Computed values

Crystal & Symmetry & Functional & E$_{f}$ [eV/atom] \\
\hline
HfZrSe4 & P2/m & r2SCAN+rVV10 & -1.56 \\